transition-state theory on rev-vdW-DF2//r2SCAN+rVV10 (no better than guessing on published processes) gives the initial uptake of SiH4 with no inhibitor on Si0.5Ge0.5(100)-(2×1), with one H on each dimer atom versus amorphous SiO2 with 4.1 OH per nm² (precursor gas at 10 Pa) (remark: this method missed its lab check on sticking probabilities; first steps on ideal surfaces, not a film's selectivity; one patch of a glass that a learned potential made; the slab has a lower form; this approach missed its lab check on selectivity) a log10 of the uptake rate on H-terminated SiGe over that on SiO2 (400 °C) of -2.8, a log10 of the uptake rate on H-terminated SiGe over that on SiO2 (500 °C) of -2.2 and a log10 of the uptake rate on H-terminated SiGe over that on SiO2 (600 °C) of -1.7.